{"formula": "Ga vacancy with added 3 H near the interface of amorphous SiO2 on amorphous InGaZnO4 (model 2)", "case": "distance from interface 1 into the amorphous InGaZnO4: 2.4 Å", "xc": "r2SCAN", "remark": "one site in one model; the defect moves or rebonds away from this site; includes a wider rearrangement of the stack; not checked against measurements", "H binding energy, positive when bound, referenced to 3 separate H_i 5.0 Å into a-InGaZnO4, E_F at the CBM of a-InGaZnO4 [eV]": 3.12}